Simulation summary

Mg3CdZn4Te8 (P3m1) by DD-r²SCANH -> theoretical Eg^dir 2.367 eV
Cd2Si2PSbAs2 (C2), +1% axial strain in the [010] direction by LDA -> energy relative to the unstrained structure 0.474 meV atom⁻¹, σ_uniaxial (tensile > 0) 0.658 GPa
ZrCoZn (Cmcm), -0.8% axial strain in the [001] direction by LDA -> DOS near EF (about ±0.2 eV) 0.588 states/eV per atom, energy relative to the unstrained structure 0.443 meV atom⁻¹, σ_uniaxial (tensile > 0) -1.258 GPa
Heusler Co2FeSi by r2SCAN (remark: doubtful) -> spin polarization ratio near the Fermi energy 58.03 %
La2Y2O4TeSe (Amm2) by r²SCAN+D3(BJ) -> theoretical band gap 2.56 eV
TiRhCu2 (P4/mmm) by PET-MAD-S 1.6 (machine-learned potential) -> lowest optical phonon frequency at Γ (imaginary shown as negative) 145.4 cm-1
CdZn3S2Se2 (Cmm2) by HSE06 -> theoretical Eg^dir 2.359 eV
PdSiS3 (C2/m) by HSE06 -> theoretical band gap 2.28 eV
Ti2FeIr2PdAl2 (P-4m2) by HSE12s -> magnetization M 0.28 μ_B/atom
NbRuIr2 (P4/mmm) by HSE06 -> lowest optical phonon frequency at Γ (imaginary shown as negative) 119.9 cm-1
spinel Hf3N4 by evGW@r²SCAN -> theoretical band gap 1.66 eV; vs experimental value: Hf3N4 (cubic Th3P4 type, I-43d): band gap 1.8 eV (nearly direct; spectroscopy combined with theory, soft X-ray spectroscopy)
Ba4N2BrI (R-3m) by SCAN -> heat of formation -1.43 eV per atom